First-principles data

* rutile titanium dioxide in P4$_2$/mnm, Pd$_{i}$ center: HSE06 (remark: a lower state may be missing; less sure for a partly filled d or f shell; a charge may not be stable; the host's gap is unsure; this method missed its lab check) ε(+/0) − E$_v$ 2.92 eV, E$_c$ − ε(+/0) 0.49 eV
* substitutional nitrogen impurity (N_O) in amorphous InGaZnO$_4$, in place of an O atom that had two Ga neighbors at 1.89 and 1.89 Å and one In neighbor at 2.20 Å: HSE06 (remark: a learned potential made the glass; not checked against measurements, and a related check on crystals missed; one site in one model) energy change on filling the oxygen vacancy from ½N$_2$ (charge 0 before and -1 after, Fermi level at the conduction band edge, negative if favourable) 0.00 eV, energy change on filling the oxygen vacancy from ½N$_2$ (charge +2 before and -1 after, Fermi level at the conduction band edge, negative if favourable) 0.81 eV